TaW₃S₅Te₃ (No. 156) was studied in rMS-RPBEl, where its density of states within about 0.4 eV of the Fermi level equals 0.223 states/eV per atom.
Within DFT-r2SCAN, V₅Ge (No. 65) (biaxial ε_∥ = +1.5%, (100) plane) is found to have a longest distance from V to its first shell of neighbours of 3.193 Å and a strain normal to the (100) plane of -1.791 %.
LaMn₂Al₅ (No. 139) (cell parameters taken from HfMn₂Al₅) was studied in PBEsol+DMFT, where its calculated band gap equals 0.0 eV.
Within r2SCAN-L, Hf₃Mn₃Ru₄Ir₂ (No. 123) is found to have a density of states within about 0.4 eV of the Fermi level of 0.549 states/eV per atom, a spin polarisation near the Fermi level of 64.45 % and a largest spin moment on one atom of 3.657 μB.
C₈H₁₀INO (No. 2) was studied in SevenNet-0+D3(BJ) (machine-learned potential), where its bulk modulus equals 14 GPa.
BaWAs₃ (No. 12) was studied in DFT-HSE06 (remark: doubtful: it includes the strain energy of another functional's geometry), where its energy of formation equals -0.3 eV per atom.
BaRu₂Ga₅ (No. 71) (under biaxial strain of +1% in the (001) plane, other dimensions fixed) was studied in DFT-PBEsol, where its density of states within about 0.2 eV of the Fermi level equals 0.644 states/eV per atom, its energy relative to the unstrained cell equals 1.642 meV/atom and its mean in-plane stress, positive in tension equals 1.457 GPa.
Ge5Si8C (R3m) (-3% biaxial strain in the (0001) plane) was studied in vdW-DF, where its density of states within about 0.4 eV of the Fermi level equals 0.073 states/eV per atom, its energy relative to the unstrained cell equals 21.87 meV/atom and its mean in-plane stress, positive in tension equals -5.884 GPa.